Simulation summary

tetragonal O₈Si₂SnZr (I4̄), +3% biaxial strain in (001), no Poisson relaxation by rigid-ion Morse (force field) => energy relative to the unstrained structure 34.83 meV per atom, mean in-plane stress σ∥ (positive = tensile) 17.23 GPa
MgPt4Zn3 (I4/mmm) by LDA => near-Fermi-level density of states (DOS, window half-width ≈ 0.2 eV) 0.221 states/eV per atom
Pt2SnGeSe2 (P21), -4.5% biaxial strain in the (001) plane, other dimensions held by AM05 => computed energy gap 0.5 eV
trigonal In₆S₃Se₂Te (P3m1), -2% uniaxial strain parallel to [112̄0] by revPBE0 (remark: doubtful) => computed smallest direct gap 1.261 eV
monoclinic Co₄CuNi₃ (P2/m), +2% uniaxial strain parallel to [010] by PBEsol => near-Fermi-level density of states (DOS, window half-width ≈ 0.2 eV) 1.102 states/eV per atom, electron spin polarization in an energy window around EF -70.75 %, largest on-site spin moment 1.686 μ_B, energy relative to the unstrained structure 3.937 meV per atom, uniaxial stress (tension positive) 5.655 GPa
LaYIr2Zn (Pmmn), at 4.5 GPa by BEEF-vdW => cell volume per atom 21 Å^3/atom
Ba3SrNi2P2O12 (P-4m2) by AM05 => near-Fermi-level density of states (DOS, window half-width ≈ 0.4 eV) 0.525 states/eV per atom, electron spin polarization in an energy window around EF -68.42 %, largest on-site spin moment 1.623 μ_B
InGaBi2 (C2/m), +2.4% biaxial strain in the (001) plane by SOGGA => near-Fermi-level density of states (DOS, window half-width ≈ 0.2 eV) 0.433 states/eV per atom